ordered GeS0.5Se0.5 in P2_1/m, free-standing 2D crystal, 1 layer; DFT-LDA; conduction band minimum below the vacuum level: 3.66 eV
CdZnSeTe in R3m, Al substituting for Zn, 25% Al; HSE06 hybrid DFT; calculated maximum gap around the Fermi energy: 0.433 eV; calculated occupied-unoccupied gap: 0.000 eV
GaAl2N3 (0 1 0) surface in Imm2, 9.4 Å film; PBE+D3(BJ); conduction band minimum below the vacuum level: 3.43 eV
WCrSi4 in C2/m; r2SCAN meta-GGA; ΔHf: -0.26 eV/atom
wurtzite AlSb in P63mc, (11-20) surface, 6.5 Å film; HSE06@PBE; calculated band-gap energy: 1.18 eV [measured: bulk AlSb (phase not stated): band gap 1.65 eV (77 K, indirect)]
GaAl2PAs2 (11-20) surface in P3m1, 5.9 Å film; HSE06@PBE; conduction band minimum below the vacuum level: 4.82 eV
ScFeCl6 in R3, free-standing 2D crystal, 2 layers; DFT-LDA; maximum spin magnetic moment on a single atom: 3.920 Bohr magnetons
TiSTe, neutral titanium vacancy in a sheet, under +3% of biaxial strain in its plane, 36-atom cell; AM05 (remark: doubtful); conduction band minimum below the vacuum level: 5.07 eV
α-copper indium diselenide (1 1 0) surface, 8.2 Å film; HSE06 hybrid DFT; calculated minimum direct band gap: 1.583 eV [measured: bulk CuInSe2 (chalcopyrite, I-42d): band gap 1.04 eV]
hexagonal gadolinia (0001) surface in P-3m1, 5.8 Å film; GGA-PBEsol; conduction band minimum below the vacuum level: 2.92 eV [measured: Gd2O3 (Ia-3): electron affinity 2.5 eV]
MgAl7 (11-20) surface in R-3m, 4.3 Å film; MEAM (force field); specific surface energy: 0.76 J/m2
CoIr3 in Pm-3m; GGA-PBEsol; compression modulus: 362 GPa